Calculated properties

Zr in MFS-type silica with 2 Ge | PBE-D3 | binding energy of CH₃CN 123 kJ mol⁻¹ | theoretical density 2.03 g cm⁻³ | pore-limiting diameter (PLD) 4.1 Å